DFT results

Calculations on calcium titanium oxide (Ca₃Ti₂O₇) (Cmc2₁, orthorhombic) with r2SCAN yield an ε∞ of 4.88, a lowest zone-centre optical mode frequency of 107 cm-1, a highest Γ-point phonon frequency including LO–TO splitting of 805 cm-1 and a mean polar phonon frequency of 143 cm-1.
Calculations on SbAsO4 (Pnma) with r2SCAN yield an ε∞ of 3.65, a lowest zone-centre optical mode frequency of 37 cm-1 and a highest Γ-point phonon frequency including LO–TO splitting of 917 cm-1.
With r2SCAN, we obtain for gallium molybdenum oxide (GaMoO₄) (C2/m, monoclinic) an ε∞ of 6.69.
Calculations on TlICl (I4/mmm, tetragonal) with r2SCAN yield an ε∞ of 5.04.
With r2SCAN, we obtain for lithium lutetium fluoride (LiLuF₄) (I4₁/a, tetragonal) an ε∞ of 2.28, a lowest zone-centre optical mode frequency of 129 cm-1 and a highest Γ-point phonon frequency including LO–TO splitting of 585 cm-1.
Calculations on ordered Na₀.₅Li₂.₅As (R3̄m, rhombohedral) with r2SCAN yield an ε∞ of 7.08, a lowest zone-centre optical mode frequency of 102 cm-1, a highest Γ-point phonon frequency including LO–TO splitting of 448 cm-1 and a mean polar phonon frequency of 144 cm-1.
Calculations on Tl2CdGeTe4 (I-42m) with r2SCAN yield an ε∞ of 11.97.
Calculations on SrS₄O₁₃ (C2/c, monoclinic) with r2SCAN yield an ε∞ of 2.35.